DFT results

An In atom (bonded to 5 O; 3.18 Å from the defect) at an O vacancy holding two H (charge +2; as one H on metal and a hydroxyl; the missing O was bonded to 3 In and 1 Ga; nearest metals In at 2.1 Å, In at 2.2 Å, Ga at 2.3 Å, In at 2.4 Å and Ga at 3.4 Å) in amorphous InGaZnO4 was studied in r2SCAN meta-GGA (remark: not checked against measurements; a learned potential made the glass; without the cell's charged background, about 0.2 eV higher per unit of positive charge; with the core hole its sign may differ), where its initial-state In 1s core-level shift (CLS) from the mean In binding energy in the defect-free film equals -0.17 eV and its In 1s binding energy shift without final-state effects, relative to the same atom in the absence of the defect equals -0.17 eV.